DFT results

Formula	Case	Method	Remark	Result
bare TiN(100)	reaction RuO4 → RuO3* + O* at a full inhibitor layer of 1,3-dimethylimidazol-2-ylidene (bound by IMe → C5H7N2* + ½ H2; 3.4 per nm²), less one molecule per cell,, 1.78 nm² cell	rev-vdW-DF2//r²SCAN+rVV10	not checked against measurements; from a constrained structure, not a true saddle; its electronic state is in doubt; other bonds change too	transition-state energy referenced to the reactants at infinite separation -6.49 eV; transition-state destabilization by the inhibitor (positive if raised), inhibited minus uninhibited surface at their respective best sites -0.87 eV
OH-terminated amorphous SiO2 (4.1 OH nm⁻²)	reaction [C11H19O2]* + Mo(CO)6 → [C11H19O2]Mo(CO)5* + CO at a full inhibitor layer of 2,2,6,6-tetramethyl-3,5-heptanedione (enol) (bound by Hthd + OH* → C11H19O2* + H2O; 1.4 per nm²), less one molecule per cell,, 1.45 nm² supercell	r²SCAN+rVV10	not checked against measurements; from a constrained structure, not a true saddle; one patch of a glass that a learned potential made; the slab has a lower form	transition-state energy referenced to the reactants at infinite separation 1.84 eV; activation barrier relative to the adsorbed state 2.68 eV